First-principles data

MoVCu2Ge4 in P4mm by HSE06 => density of states N(E) averaged over approximately E_F ± 0.2 eV 0.267 states/eV per atom
Hf-Pd-Ni-Al compound HfPdNiAl in P63mc, no. 186 by PBEsol => density of states N(E) averaged over approximately E_F ± 0.2 eV 0.595 states/eV per atom, polycrystalline shear modulus in the Voigt-Reuss-Hill approximation 62.68 GPa, Young's modulus (Voigt–Reuss–Hill average) 167.2 GPa, elastic modulus C11 257.4 GPa, elastic modulus C12 130.8 GPa, elastic modulus C13 116.9 GPa
Ba3MgO in Pm-3m, -1% biaxial strain in the (001) plane by PBEsol => density of states N(E) averaged over approximately E_F ± 0.2 eV 1.000 states/eV per atom, E(ε) − E(0) 0.557 meV per atom, direction-averaged in-plane stress σ_ip (positive for tension) -0.303 GPa
Lu3GaC in Pm-3m by HSE06 => density of states N(E) averaged over approximately E_F ± 0.2 eV 0.077 states/eV per atom